- LaMnSi in P4/nmm: revTPSS magnetic moment per atom 0.62 μ_B/atom [measured: saturation moment per atom 0.08 μB (PbFCl type)]
- ZrPdSn in P63/mmc: r2SCANh magnetic moment per atom 0.00 μ_B/atom
- HfMn in Pm-3m: DFT (r2SCAN) magnetic moment per atom 1.19 μ_B/atom
- Sc4Ru7Ge6 in Im-3m: DFT (r2SCAN) magnetic moment per atom 0.00 μ_B/atom
- Zr4Co2In4Sb in P2/m: DFT (r2SCAN) magnetic moment per atom 0.00 μ_B/atom
- ScMnGe2 in Pbam: DFT (r2SCAN) magnetic moment per atom 0.00 μ_B/atom
- Hf2Co2Ni5 in C2/m: DFT (r2SCAN) (remark: the magnetic order is undecided) magnetic moment per atom 0.00 μ_B/atom
- MnPdO4 in Cmmm: r2SCAN+U magnetic moment per atom 0.00 μ_B/atom